Q: What does LDA give for Cd₂Ge₂S₃Te in Pmmm (remark: doubtful: it includes the strain energy of another functional's geometry)?
A: The energy of formation is -0.33 eV per atom.

Task: estimate the LDA result for Ge₃PbS₂Se₂ in Imm2 (remark: doubtful: it includes the strain energy of another functional's geometry).
Answer: energy of formation -0.30 eV per atom

Q: What does PET-OMAD-S+D3(BJ) (machine-learned potential) give for Cd₃Se₂Te in P6₃mc?
A: The energy of formation is -0.39 eV per atom.

Q: What does PBE+U give for Cr₄O₁₄Sr₅V in P3̄m1?
A: The energy of formation is -2.71 eV per atom.

Task: estimate the rVV10 result for Ga₂Ge₂Se₅ in P3̄m1.
Answer: energy of formation -0.33 eV per atom

Task: estimate the RPBE result for C₂NbSi in P3m1 (remark: doubtful: it includes the strain energy of another functional's geometry).
Answer: energy of formation 0.09 eV per atom

Q: What does LDA give for Cd₂SSe in Amm2 (remark: doubtful: it includes the strain energy of another functional's geometry)?
A: The energy of formation is -0.38 eV per atom.

Task: estimate the r2SCAN result for I₂OSr₂ in Cmmm.
Answer: energy of formation -2.27 eV per atom